| compound | case | functional | remark | result |
|---|---|---|---|---|
| gallium zinc oxide (amorphous, 1 Ga per 5 Zn) | O atom (bonded to 4 Zn at 1.94 to 2.30 Å), defect-free, quenched sample 3 | HSE06 on r2SCAN geometries | such values missed their lab check; a learned potential made the glass | electric quadrupole coupling constant C_Q of the O-17 nucleus 2.04 MHz |
| amorphous phase of In-Ga-Zn-O with 3:1:1 cation stoichiometry | O atom (bonded to 3 In; 2.84 Å from the defect) at an O vacancy (charge 0; the missing O was bonded to 4 In; nearest metals In at 1.9 Å, In at 2.3 Å, In at 2.6 Å, In at 2.6 Å and In at 2.8 Å) | DFT (r2SCAN) | such values missed their lab check; a learned potential made the glass; it may ionize in a larger cell | electric quadrupole coupling constant C_Q of the O-17 nucleus 5.77 MHz; electric-field-gradient (EFG) asymmetry η 0.12 |
| gallium zinc oxide (amorphous, 2 Ga per 1 Zn) | O atom (bonded to 3 Ga; 3.04 Å from the defect) at an O vacancy (charge +2; the missing O was bonded to 3 Ga; nearest metals Ga at 2.5 Å, Ga at 3.3 Å, Zn at 3.3 Å, Zn at 3.4 Å and Ga at 3.5 Å) | DFT (r2SCAN) | such values missed their lab check; a learned potential made the glass; includes a lasting rearrangement of the glass | electric quadrupole coupling constant C_Q of the O-17 nucleus 5.07 MHz; electric-field-gradient (EFG) asymmetry η 0.18 |
| indium gallium oxide (amorphous, 1 In per 2 Ga) | O atom (bonded to 1 In and 2 Ga; 3.38 Å from the defect) at an O vacancy (charge 0; the missing O was bonded to 1 In and 2 Ga; nearest metals In at 1.6 Å, Ga at 1.7 Å, Ga at 2.4 Å, Ga at 3.2 Å and Ga at 3.7 Å) | DFT (r2SCAN) | such values missed their lab check; a learned potential made the glass | electric quadrupole coupling constant C_Q of the O-17 nucleus 4.90 MHz; electric-field-gradient (EFG) asymmetry η 0.40 |
| amorphous phase of In-Ga-Zn-O with 1:4:1 cation stoichiometry | O atom (bonded to 1 In and 2 Ga; 3.04 Å from the defect) at interstitial H (charge -1; as a hydroxyl; nearest metals Ga at 2.5 Å, In at 2.7 Å, In at 2.8 Å, In at 3.2 Å and Ga at 3.2 Å) | DFT (r2SCAN) | such values missed their lab check; a learned potential made the glass; metals trap two of the electrons, and in HSE06 such forms are almost never as stable as charge +1 | electric quadrupole coupling constant C_Q of the O-17 nucleus 5.81 MHz; electric-field-gradient (EFG) asymmetry η 0.33 |
| amorphous phase of In-Ga-Zn-O with 1:2:1 cation stoichiometry | O atom (bonded to 2 In and 2 Ga; 2.81 Å from the defect) at interstitial H (charge -1; as H on metal; nearest metals In at 1.7 Å, Ga at 1.8 Å, Ga at 2.5 Å, Zn at 3.1 Å and Ga at 3.4 Å) | HSE06 on r2SCAN geometries | such values missed their lab check; a learned potential made the glass; usually not the lowest form at this charge; includes a lasting rearrangement of the glass | electric quadrupole coupling constant C_Q of the O-17 nucleus -1.97 MHz |
| amorphous phase of In-Ga-Zn-O with 5:1:3 cation stoichiometry | O atom (bonded to 1 In, 1 Ga and 2 Zn; 2.65 Å from the defect) at an O vacancy (charge 0; the missing O was bonded to 2 In and 2 Zn; nearest metals Zn at 1.5 Å, In at 1.9 Å, In at 2.0 Å, Zn at 2.9 Å and Zn at 3.5 Å) | HSE06 on r2SCAN geometries | such values missed their lab check; a learned potential made the glass; the structure isn't a minimum in HSE06 | electric quadrupole coupling constant C_Q of the O-17 nucleus 1.77 MHz |
| amorphous In-Ga-Zn oxide (In:Ga:Zn = 1:3:6) | O atom (bonded to 1 In, 1 Ga and 2 Zn at 1.94 to 2.20 Å), defect-free, quenched sample 8 | DFT (r2SCAN) | such values missed their lab check; a learned potential made the glass | electric quadrupole coupling constant C_Q of the O-17 nucleus 1.98 MHz; electric-field-gradient (EFG) asymmetry η 0.42 |
| amorphous phase of In-Ga-Zn-O with 5:1:6 cation stoichiometry | O atom (bonded to 1 In and 3 Zn; 3.81 Å from the defect) at an O vacancy (charge +2; the missing O was bonded to 1 In, 1 Ga and 2 Zn; nearest metals Zn at 1.9 Å, Zn at 2.2 Å, Ga at 2.4 Å, In at 2.6 Å and Zn at 3.1 Å) | DFT (r2SCAN) | such values missed their lab check; a learned potential made the glass | electric quadrupole coupling constant C_Q of the O-17 nucleus 1.60 MHz; electric-field-gradient (EFG) asymmetry η 0.89 |
| amorphous phase of In-Ga-Zn-O with 3:2:1 cation stoichiometry | O atom (bonded to 4 In; 2.83 Å from the defect) at an O vacancy holding one H (charge +1; as H on metal; the missing O was bonded to 3 In; nearest metals In at 2.0 Å, In at 2.5 Å, In at 3.2 Å, In at 3.3 Å and Ga at 3.5 Å) | LAK on r2SCAN geometries | such values missed their lab check; a learned potential made the glass | electric quadrupole coupling constant C_Q of the O-17 nucleus -2.45 MHz |
| amorphous phase of In-Ga-Zn-O with 2:3:1 cation stoichiometry | O atom (bonded to 1 In, 1 Ga and 1 Zn; 3.94 Å from the defect) at an O vacancy (charge 0; the missing O was bonded to 1 In and 2 Ga; nearest metals Ga at 1.7 Å, Ga at 1.8 Å, In at 2.6 Å, In at 3.2 Å and Zn at 3.5 Å) | LAK on r2SCAN geometries | such values missed their lab check; a learned potential made the glass | electric quadrupole coupling constant C_Q of the O-17 nucleus -3.73 MHz |
| amorphous In-Ga oxide (In:Ga = 1:5) | O atom (bonded to 1 In and 2 Ga at 1.82 to 2.14 Å), defect-free, quenched sample 8 | HSE06 on r2SCAN geometries | such values missed their lab check; a learned potential made the glass | electric quadrupole coupling constant C_Q of the O-17 nucleus 5.57 MHz |
| gallium zinc oxide (amorphous, 1 Ga per 1 Zn) | O atom (bonded to 4 Zn; 2.92 Å from the defect) at interstitial H (charge -1; as a hydroxyl; nearest metals Zn at 2.3 Å, Zn at 2.4 Å, Ga at 2.6 Å, Zn at 2.9 Å and Ga at 2.9 Å) | LAK on r2SCAN geometries | such values missed their lab check; a learned potential made the glass; metals trap two of the electrons; includes a lasting rearrangement of the glass | electric quadrupole coupling constant C_Q of the O-17 nucleus -1.62 MHz |
| amorphous In-Ga oxide (In:Ga = 3:1) | O atom (bonded to 1 In and 2 Ga at 1.84 to 2.12 Å), defect-free, quenched sample 5 | HSE06 on r2SCAN geometries | such values missed their lab check; a learned potential made the glass | electric quadrupole coupling constant C_Q of the O-17 nucleus 5.62 MHz |
| indium zinc oxide (amorphous, 2 In per 1 Zn) | O atom (bonded to 2 In and 2 Zn; 3.60 Å from the defect) at an O vacancy holding one H (charge +1; as H on metal; the missing O was bonded to 3 In and 1 Zn; nearest metals In at 2.3 Å, In at 2.4 Å, In at 2.4 Å, Zn at 2.7 Å and In at 2.9 Å) | DFT (r2SCAN) | such values missed their lab check; a learned potential made the glass; the structure isn't a minimum in HSE06; includes a lasting rearrangement of the glass; the sign means little, as η is near 1 | electric quadrupole coupling constant C_Q of the O-17 nucleus -3.08 MHz; electric-field-gradient (EFG) asymmetry η 0.91 |
| amorphous phase of In-Ga-Zn-O with 10:1:1 cation stoichiometry | O atom (bonded to 3 In; 3.57 Å from the defect) at interstitial H (charge +1; as a hydroxyl; nearest metals In at 2.8 Å, In at 2.9 Å, In at 2.9 Å, In at 3.0 Å and In at 3.0 Å) | DFT (r2SCAN) | such values missed their lab check; a learned potential made the glass; includes a lasting rearrangement of the glass | electric quadrupole coupling constant C_Q of the O-17 nucleus 4.89 MHz; electric-field-gradient (EFG) asymmetry η 0.06 |
| gallium zinc oxide (amorphous, 1 Ga per 2 Zn) | O atom (bonded to 1 Ga and 3 Zn; 3.25 Å from the defect) at interstitial H (charge +1; as a hydroxyl; nearest metals Zn at 2.2 Å, Ga at 2.5 Å, Zn at 2.5 Å, Zn at 2.9 Å and Ga at 3.0 Å) | HSE06 on r2SCAN geometries | such values missed their lab check; a learned potential made the glass | electric quadrupole coupling constant C_Q of the O-17 nucleus -1.94 MHz |
| amorphous phase of In-Ga-Zn-O with 4:1:1 cation stoichiometry | O atom (bonded to 3 In and 1 Zn; 3.56 Å from the defect) at an O vacancy with one H 3.6 Å away (charge -1; as H on metal; the missing O was bonded to 2 In, 1 Ga and 1 Zn; the metals nearest to the vacant site are Zn at 1.8 Å, In at 1.8 Å, Zn at 2.5 Å, In at 2.7 Å and In at 3.5 Å) | DFT (r2SCAN) | such values missed their lab check; a learned potential made the glass; it may ionize in a larger cell; metals trap two of the electrons, and in HSE06 such forms are almost never as stable as charge +1 | electric quadrupole coupling constant C_Q of the O-17 nucleus 2.86 MHz; electric-field-gradient (EFG) asymmetry η 0.50 |
| indium gallium oxide (amorphous, 1 In per 1 Ga) | O atom (bonded to 4 In; 2.79 Å from the defect) at interstitial H (charge +1; as a hydroxyl; nearest metals Ga at 2.4 Å, Ga at 2.7 Å, In at 2.8 Å, In at 2.8 Å and In at 2.8 Å) | HSE06 on r2SCAN geometries | such values missed their lab check; a learned potential made the glass | electric quadrupole coupling constant C_Q of the O-17 nucleus 1.33 MHz |
| amorphous In2O3 | O atom (bonded to 4 In; 3.99 Å from the defect) (the higher in coupling of 2 such) at interstitial H (charge -1; as a hydroxyl; nearest metals In at 2.4 Å, In at 2.5 Å, In at 2.7 Å, In at 2.9 Å and In at 2.9 Å) | DFT (r2SCAN) | such values missed their lab check; a learned potential made the glass; it may ionize in a larger cell; metals trap two of the electrons, and in HSE06 such forms are almost never as stable as charge +1; includes a lasting rearrangement of the glass | electric quadrupole coupling constant C_Q of the O-17 nucleus 3.36 MHz; electric-field-gradient (EFG) asymmetry η 0.71 |
| amorphous In-Ga oxide (In:Ga = 2:1) | O atom (bonded to 2 In and 1 Ga; 3.61 Å from the defect) at interstitial H (charge -1; as H on metal; nearest metals In at 1.9 Å, In at 2.0 Å, In at 2.3 Å, Ga at 3.2 Å and In at 3.3 Å) | DFT (r2SCAN) | such values missed their lab check; a learned potential made the glass; usually not the lowest form at this charge | electric quadrupole coupling constant C_Q of the O-17 nucleus 5.28 MHz; electric-field-gradient (EFG) asymmetry η 0.17 |
| amorphous phase of In-Ga-Zn-O with 1:1:2 cation stoichiometry | O atom (of a hydroxyl; neighbours Zn at 1.96 Å (which has 4 O), Zn at 2.00 Å (5 O), In at 2.29 Å (6 O); H at 1.020 Å; 1.02 Å from the defect) at interstitial H (charge +1; as a hydroxyl; nearest metals Zn at 2.4 Å, Zn at 2.4 Å, Zn at 2.5 Å, In at 2.7 Å and Zn at 2.8 Å) | HSE06 on r2SCAN geometries | such values missed their lab check; a learned potential made the glass; includes a lasting rearrangement of the glass | electric quadrupole coupling constant C_Q of the O-17 nucleus -3.40 MHz; electric-field-gradient (EFG) asymmetry η 0.76 |
| amorphous phase of In-Ga-Zn-O with 2:1:2 cation stoichiometry | O atom (bonded to 2 In, 1 Ga and 1 Zn; 2.76 Å from the defect) at an O vacancy holding two H (charge 0; as two H on metals; the missing O was bonded to 2 In and 1 Zn; nearest metals Zn at 2.0 Å, In at 2.1 Å, Zn at 2.9 Å, In at 3.1 Å and Zn at 3.4 Å) | HSE06 on r2SCAN geometries | such values missed their lab check; a learned potential made the glass; includes a lasting rearrangement of the glass | electric quadrupole coupling constant C_Q of the O-17 nucleus -2.51 MHz |
| indium zinc oxide (amorphous, 5 In per 1 Zn) | O atom (bonded to 3 In and 1 Zn at 2.02 to 2.20 Å), defect-free, quenched sample 5 | HSE06 on r2SCAN geometries | such values missed their lab check; a learned potential made the glass; the sign means little, as η is near 1 | electric quadrupole coupling constant C_Q of the O-17 nucleus -1.54 MHz |